Calculated properties

Compound  Symmetry  Method  Nearest neighbours (Sr–Rh) [Å]  Nearest neighbours (Sr–Pd) [Å]
Sr6Rh2Pd  P-31m, No. 162  r²SCAN  2.95  3.11